Calculated properties

compound; case; functional; remark; result
bare Rh(111); Br atom (bonded to Si) of intact adsorbed SiBr4, coverage 1.01 per nm²; RPBE ΔSCF on r²SCAN+rVV10 geometries; "its lab check passed, but had no case like this; at best metastable, as a reacted form is lower; a charge-transfer final state, so the main line may lie higher"; BE(Br 3d5/2) relative to the Fermi edge with single-line experimental calibration 70.18 eV
Si(100)-(2×1) with two Br atoms per dimer, one at each end; "surface Br atom (bonded to Ga of the adsorbate; 2.7 Å above the adsorbate-free surface's top heavy atom) beside reacted GaMe3 (split into C2H6BrGa (with Br from the slab, with no bond to the surface) and CH3 (on Si)), adsorbed at a surface density of 0.85 × 10¹⁴ per cm²"; PBEsol ΔSCF on r²SCAN+rVV10 geometries; "its lab check passed, but had no case like this; other products may be lower"; binding energy E_b of the bromine 3d5/2 level with respect to the vacuum level of the surface without adsorbates (calibrated to one measured line) 74.04 eV
amorphous HfO2 with a surface OH density of 6.7 nm⁻²; "Br atom (bonded to Hf of the surface; accepting an H bond from O) of reacted SiBr4 (split into Br3Si (on O) and Br (on Hf)), adsorbed at a surface density of 0.84 × 10¹⁴ per cm²"; r²SCAN ΔSCF on r²SCAN+rVV10 geometries; "its lab check passed, but had no case like this; one small patch, and a learned potential made the glass; other products may be lower"; binding energy E_b of the bromine 3d5/2 level with respect to the vacuum level of the surface without adsorbates (calibrated to one measured line) 72.77 eV
hydroxylated m-ZrO2(-111) at a bridging OH coverage of 4.5 nm⁻²; "Br atom (in Br3Zr; bonded to Zr, and to Zr of the surface; accepting an H bond from O) of the adsorbed product of the step O-H* + ZrBr4 → O-ZrBr3* + HBr, adsorbed at a surface density of 0.75 × 10¹⁴ per cm²"; r²SCAN ΔSCF on r²SCAN+rVV10 geometries; "its lab check passed, but had no case like this; the product may have lower forms"; binding energy E_b of the bromine 3d5/2 level with respect to the vacuum level of the surface without adsorbates (calibrated to one measured line) 73.57 eV
bare (110)-oriented tungsten surface; "Br atom (in Br2Ti; bonded to Ti, and to W of the surface; one of 2 alike) of reacted TiBr4 (split into Br2Ti (on W) and 2 × Br (on W)), adsorbed at a surface density of 0.88 × 10¹⁴ per cm²"; RPBE ΔSCF on r²SCAN+rVV10 geometries; "its lab check passed, but had no case like this; other products may be lower"; BE(Br 3d5/2) relative to the Fermi edge with single-line experimental calibration 69.39 eV
Ir(111) surface with a 1/4 ML (2×2) oxygen overlayer in fcc hollow sites; Br atom (bonded to 3 Ir of the surface) of reacted TiBr4 (split into Br3Ti (on Ir and O) and Br (on Ir)), adsorbed at a surface density of 0.98 × 10¹⁴ per cm²; PBEsol ΔSCF on r²SCAN+rVV10 geometries; "its lab check passed, but had no case like this; other products may be lower"; BE(Br 3d5/2) relative to the Fermi edge with single-line experimental calibration 69.10 eV